r2SCAN+U run on CoCaSrO4 in P-1 finished: electron density of states mass = 29 m_e, effective density of conduction states at 300 K = 3.9e+21 per cm³, distance to the next conduction band of its spin = 0.00 eV, hole mass = 14 m_e, hole density of states mass = 13 m_e, effective density of valence states at 300 K = 1.2e+21 per cm³
r2SCAN+rVV10 run on Rb2AgVSe4 in Fddd finished: electron density of states mass = 5.4 m_e, effective density of conduction states at 300 K = 3.2e+20 per cm³, distance to the next conduction band = 0.00 eV, hole mass = 1.2 m_e, hole density of states mass = 2.2 m_e, effective density of valence states at 300 K = 8.1e+19 per cm³
r2SCAN+rVV10 run on Th2KCs3S6 in C2/m finished: electron density of states mass = 0.99 m_e, effective density of conduction states at 300 K = 2.5e+19 per cm³, distance to the next conduction band = 0.33 eV, hole mass = 2.2 m_e, hole density of states mass = 3.3 m_e, effective density of valence states at 300 K = 1.5e+20 per cm³
r2SCAN run on Na6PF12 in P-1 finished: electron density of states mass = 26 m_e, effective density of conduction states at 300 K = 3.3e+21 per cm³, hole density of states mass = 28 m_e, effective density of valence states at 300 K = 3.7e+21 per cm³, distance to the next valence band of its spin = 0.00 eV
r2SCAN run on CuErPbS3 in Cmcm finished: electron density of states mass = 2.0 m_e, effective density of conduction states at 300 K = 7.2e+19 per cm³, distance to the next conduction band = 0.28 eV, hole mass = 1.8 m_e, hole density of states mass = 3.5 m_e, effective density of valence states at 300 K = 1.6e+20 per cm³
r2SCAN run on NbSbO4 in Cm finished: electron density of states mass = 1.4 m_e, effective density of conduction states at 300 K = 4.2e+19 per cm³, distance to the next conduction band = 0.65 eV, hole mass = 2.2 m_e, hole density of states mass = 4.5 m_e, effective density of valence states at 300 K = 2.4e+20 per cm³
r2SCAN+rVV10 run on Tl4HgI6 (tetrathallium mercury hexaiodide) in P4/mnc finished: electron density of states mass = 0.47 m_e, effective density of conduction states at 300 K = 8.1e+18 per cm³, distance to the next conduction band = 0.34 eV, hole mass = 0.55 m_e, hole density of states mass = 0.52 m_e, effective density of valence states at 300 K = 9.4e+18 per cm³
r2SCAN run on Ca(NH2)2 (calcium amide) in P2_1/c finished: electron density of states mass = 0.47 m_e, effective density of conduction states at 300 K = 8.2e+18 per cm³, distance to the next conduction band = 2.12 eV, hole mass = 1.7 m_e, hole density of states mass = 4.3 m_e, effective density of valence states at 300 K = 2.2e+20 per cm³
r2SCAN+rVV10 run on ThAuKSe3 in Cmcm finished: electron density of states mass = 0.33 m_e, effective density of conduction states at 300 K = 4.9e+18 per cm³, distance to the next conduction band = 0.31 eV, hole mass = 0.85 m_e, hole density of states mass = 1.7 m_e, effective density of valence states at 300 K = 5.4e+19 per cm³
r2SCAN run on Cu2BiLaO2Te2 in P4mm finished: electron density of states mass = 0.14 m_e, effective density of conduction states at 300 K = 1.3e+18 per cm³, distance to the next conduction band = 1.39 eV, hole mass = 0.61 m_e, hole density of states mass = 3.5 m_e, effective density of valence states at 300 K = 1.6e+20 per cm³
r2SCAN run on LiPb2IO6 in C2/m finished: electron density of states mass = 1.2 m_e, effective density of conduction states at 300 K = 3.4e+19 per cm³, distance to the next conduction band = 2.98 eV, hole mass = 1.7 m_e, hole density of states mass = 4.7 m_e, effective density of valence states at 300 K = 2.6e+20 per cm³
r2SCAN run on MgAcON in Pca2_1 finished: electron density of states mass = 1.8 m_e, effective density of conduction states at 300 K = 6.2e+19 per cm³, distance to the next conduction band = 0.45 eV, hole mass = 0.84 m_e, hole density of states mass = 1.8 m_e, effective density of valence states at 300 K = 5.8e+19 per cm³
r2SCAN+U run on KUB2O6 in R-3 finished: electron density of states mass = 1.2 m_e, effective density of conduction states at 300 K = 3.3e+19 per cm³, distance to the next conduction band of its spin = 0.39 eV, distance to the conduction bottom of the other spin = 0.48 eV, hole density of states mass = 39 m_e, effective density of valence states at 300 K = 6.2e+21 per cm³
r2SCAN+rVV10 run on TiCs2Se3 in C2/m finished: electron density of states mass = 8.3 m_e, effective density of conduction states at 300 K = 6e+20 per cm³, distance to the next conduction band = 0.73 eV, hole mass = 5.3 m_e, hole density of states mass = 7.5 m_e, effective density of valence states at 300 K = 5.1e+20 per cm³
r2SCAN+U run on Ce2I3Cl2 in C2/m finished: electron density of states mass = 19 m_e, effective density of conduction states at 300 K = 2.1e+21 per cm³, distance to the next conduction band of its spin = 0.20 eV, hole mass = 35 m_e, hole density of states mass = 16 m_e, effective density of valence states at 300 K = 1.6e+21 per cm³
r2SCAN run on Rb2NaCoC6N6 in P2_1/c finished: electron density of states mass = 19 m_e, effective density of conduction states at 300 K = 2e+21 per cm³, distance to the next conduction band = 0.00 eV, hole mass = 15 m_e, hole density of states mass = 15 m_e, effective density of valence states at 300 K = 1.5e+21 per cm³
r2SCAN+rVV10 run on TbCsSe4 in P4/nbm finished: electron density of states mass = 1.9 m_e, effective density of conduction states at 300 K = 6.4e+19 per cm³, distance to the next conduction band = 0.34 eV, hole mass = 0.46 m_e, hole density of states mass = 1.1 m_e, effective density of valence states at 300 K = 3e+19 per cm³
r2SCAN+rVV10 run on Ag3InGa2Se6 in I-4 finished: electron density of states mass = 0.092 m_e, effective density of conduction states at 300 K = 7e+17 per cm³, distance to the next conduction band = 1.52 eV, hole mass = 0.63 m_e, hole density of states mass = 0.76 m_e, effective density of valence states at 300 K = 1.7e+19 per cm³
r2SCAN+U run on K3NaFe2O8 in P-3m1 finished: electron density of states mass = 5.6 m_e, effective density of conduction states at 300 K = 3.3e+20 per cm³, distance to the next conduction band of its spin = 0.02 eV, hole mass = 13 m_e, hole density of states mass = 12 m_e, effective density of valence states at 300 K = 9.9e+20 per cm³
r2SCAN run on CsCl-type magnesium oxide finished: electron density of states mass = 0.31 m_e, effective density of conduction states at 300 K = 4.4e+18 per cm³, hole mass = 1.1 m_e, hole density of states mass = 3.8 m_e, effective density of valence states at 300 K = 1.9e+20 per cm³
r2SCAN+rVV10 run on Ba2I3Br in C2/m finished: electron density of states mass = 1.2 m_e, effective density of conduction states at 300 K = 3.2e+19 per cm³, distance to the next conduction band = 0.31 eV, hole mass = 4.0 m_e, hole density of states mass = 3.8 m_e, effective density of valence states at 300 K = 1.8e+20 per cm³
r2SCAN+rVV10 run on SrRbI2Cl in P4/mmm finished: electron density of states mass = 0.38 m_e, effective density of conduction states at 300 K = 6e+18 per cm³, distance to the next conduction band = 0.51 eV, hole mass = 1.4 m_e, hole density of states mass = 2.4 m_e, effective density of valence states at 300 K = 9.4e+19 per cm³
r2SCAN run on clerite (MnSb2S4) finished: electron density of states mass = 0.88 m_e, effective density of conduction states at 300 K = 2.1e+19 per cm³, distance to the next conduction band of its spin = 0.01 eV, hole mass = 1.7 m_e, hole density of states mass = 2.3 m_e, effective density of valence states at 300 K = 8.5e+19 per cm³
r2SCAN+rVV10 run on LaTl2CsBr6 in R3 finished: electron density of states mass = 28 m_e, effective density of conduction states at 300 K = 3.6e+21 per cm³, distance to the next conduction band = 0.04 eV, hole mass = 1.6 m_e, hole density of states mass = 1.4 m_e, effective density of valence states at 300 K = 4.2e+19 per cm³
r2SCAN run on LuAsP4 in P2_1/m finished: electron density of states mass = 0.63 m_e, effective density of conduction states at 300 K = 1.3e+19 per cm³, distance to the next conduction band = 0.83 eV, hole mass = 0.82 m_e, hole density of states mass = 0.78 m_e, effective density of valence states at 300 K = 1.7e+19 per cm³
r2SCAN run on SmPm3Na4S8 in R-3m finished: electron density of states mass = 1.2 m_e, effective density of conduction states at 300 K = 3.2e+19 per cm³, distance to the next conduction band = 0.01 eV, hole mass = 1.4 m_e, hole density of states mass = 4.6 m_e, effective density of valence states at 300 K = 2.5e+20 per cm³
r2SCAN run on LuF3 (lutetium fluoride) in Pm-3m finished: electron density of states mass = 0.63 m_e, effective density of conduction states at 300 K = 1.2e+19 per cm³, distance to the next conduction band = 1.47 eV, hole mass = 3.3 m_e, hole density of states mass = 12 m_e, effective density of valence states at 300 K = 1.1e+21 per cm³
r2SCAN+rVV10 run on C20H14BN in P2_1 finished: electron density of states mass = 5.6 m_e, effective density of conduction states at 300 K = 3.4e+20 per cm³, distance to the next conduction band = 0.07 eV, hole mass = 7.7 m_e, hole density of states mass = 4.5 m_e, effective density of valence states at 300 K = 2.4e+20 per cm³
r2SCAN run on HoLi2IO6 in R-3 finished: electron density of states mass = 2.2 m_e, effective density of conduction states at 300 K = 7.9e+19 per cm³, distance to the next conduction band = 3.48 eV, hole mass = 4.8 m_e, hole density of states mass = 13 m_e, effective density of valence states at 300 K = 1.2e+21 per cm³
r2SCAN run on CsNpAs2O8 in P-3 finished: electron density of states mass = 8.2 m_e, effective density of conduction states at 300 K = 5.9e+20 per cm³, distance to the next conduction band of its spin = 0.00 eV, distance to the conduction bottom of the other spin = 0.63 eV, hole mass = 37 m_e, hole density of states mass = 12 m_e
r2SCAN run on RbSbClF3 in P-1 finished: electron density of states mass = 1.2 m_e, effective density of conduction states at 300 K = 3.5e+19 per cm³, distance to the next conduction band = 0.62 eV, hole mass = 6.1 m_e, hole density of states mass = 7.7 m_e, effective density of valence states at 300 K = 5.4e+20 per cm³
r2SCAN+rVV10 run on Sr2IBrF2 in P4mm finished: electron density of states mass = 0.56 m_e, effective density of conduction states at 300 K = 1e+19 per cm³, distance to the next conduction band = 0.06 eV, hole mass = 1.7 m_e, hole density of states mass = 7.9 m_e, effective density of valence states at 300 K = 5.6e+20 per cm³